Simulation summary

With r²SCAN+rVV10, we obtain for the (201̄) surface of Sb₃Se₄ (No. 12) (terminated by Sb over Se) a tensile surface stress averaged over directions of 0.6 N/m.
With r²SCAN, we obtain for the (011) surface of Dy₃Cu₄Sn₄ (No. 71) (terminated by DyCu over Sn) a tensile surface stress averaged over directions of -0.3 N/m.
Calculations on the (100) surface of Hf₅Si₄ (No. 92) (terminated by Si over a half-occupied layer of Hf and Hf₂Si) with r²SCAN yield a tensile surface stress averaged over directions of 2.2 N/m.
With r²SCAN, we obtain for the (110) surface of Sr4Ru3O10 (Cmce) (ending in O (out of RuO) over SrO2, Ru (out of RuO) and SrO2) a tensile surface stress averaged over directions of 0.4 N/m.
With r²SCAN, we obtain for the (111) surface of LaIn₃ (No. 221) (terminated by LaIn₃ over LaIn₃) a tensile surface stress averaged over directions of 0.8 N/m.
Calculations on the (101̄1) surface of CoPtO₂ delafossite (terminated by a half-occupied layer of Co over O) with r²SCAN+U yield a tensile surface stress averaged over directions of 0.6 N/m.
With r²SCAN, we obtain for the (001) surface of Co₄Ga₃Al (No. 123) (terminated by a half-occupied layer of Ga over Co, Ga, Co and Al) a tensile surface stress averaged over directions of 2.1 N/m.
Calculations on the (010) surface of Nb₂VC₂ (No. 12) (terminated by Nb₂VC₂ over Nb₂VC₂) with r²SCAN yield a tensile surface stress averaged over directions of 2.7 N/m.